Simulation summary

According to DFT-PBE, a sheet of InSe (-1.5% biaxial strain in its plane) has a computed energy band gap of 1.62 eV. According to WC, ordered Ga0.5Al0.5P0.5Sb0.5 (Pmm2) (biaxially strained by -2% in the (010) plane) has a computed energy band gap of 0.29 eV. At the HSE06@PBE level, Ba2LaTaO6 (R-3) (+4.5% biaxial strain in the (0001) plane) shows a computed energy band gap of 4.81 eV. At the HSE06@PBE level, a 2D form of Zn2PBr (uniaxial Δa/a0 = -1.5%, with a the shortest lattice vector) shows a computed energy band gap of 1.15 eV. According to DFT-PBE, perovskite GdScO3 (biaxially strained by +2% in the (001) plane) has a computed energy band gap of 3.12 eV. In the lab, BaTiO3 (P4mm) shows a band gap of 3.3 eV (tetragonal). At the GW (G0W0@PBE) level, tetragonal BaTiO3 (P4mm) shows a computed energy band gap of 3.30 eV. According to DFT (r2SCAN), ordered VSSe0.5Te0.5 (P3m1) has a computed energy band gap of 0.00 eV. In the lab, unstrained La2O3 (P-3m1) shows a band gap of 6.0 eV (approximate). According to HSE06@PBE, hexagonal La2O3 (P-3m1) (+1% strain applied along the [11-20] axis) has a computed energy band gap of 5.67 eV. According to DFT-PBEsol, LaLuAl2O6 (P4/mmm) (at 5 GPa) has a computed energy band gap of 3.17 eV. According to HSE06@PBE, CsPbI3 (I4/mcm) (+3.6% strain along [100], no Poisson relaxation) has a computed energy band gap of 1.95 eV. At the PBEsol0 level, GaScO3 (R32) (in the unit cell of GaAlO3) shows a computed energy band gap of 7.44 eV. According to GW (G0W0@LDA), ordered Ge0.5Si0.5O2 (Cmmm) (+2% strain applied along the [010] axis) has a computed energy band gap of 5.27 eV.